First-principles data

Task: estimate the r2SCAN result for Ga replacing Zn (Ga(Zn)) in AsIn3Te4Zn (P1) (1 in 4).
Answer: unit-cell parameter a 6.217 angstrom, b 7.584 angstrom, c lattice constant 7.610 angstrom, average distance from the dopant site to its 4 nearest neighbors 2.636 angstrom and change in average atomic volume 0.811 %

Q: What does MACE-MPA-0 (machine-learned potential) give for CN6Nb5V2 (P3m1)?
A: The E_f is -0.86 eV per atom.

Q: What does HSE06 give for chalcopyrite silver gallium disulfide (I-42d)?
A: The calculated maximum gap around the Fermi energy is 2.251 eV and the calculated highest occupied to lowest unoccupied eigenvalue gap is 2.251 eV.
Experiment gives it a band gap of 2.73 eV (chalcopyrite, 300 K).

Task: estimate the HSE06 result for BaCu2O3Sr (P-1).
Answer: E_f -1.78 eV per atom

Q: What does r2SCAN give for the (010) surface of Pd2In (Pnma) (6.3 Å film)?
A: The γ_surf is 1.33 J m-2.

Task: estimate the r2SCAN result for a neutral In-on-Co antisite in Co4InSe8 (F-43m) (26-atom cell, from the pure elements).
Answer: formation energy -0.11 eV

Task: estimate the SevenNet-l3i5 (machine-learned potential) result for the (1 1 0) face of Mo2Nb (I4/mmm) (9.0 Å film).
Answer: γ_surf 2.32 J m-2

Task: estimate the PBEsol result for the (010) surface of AcCN2F (P21/m) (10.3 Å film).
Answer: γ_surf 0.72 J m-2